Within HSE, a (010)-oriented ZnInGeAs3 surface in No. 8 (4.1 Å film) is found to have a calculated direct band gap of 1.916 eV.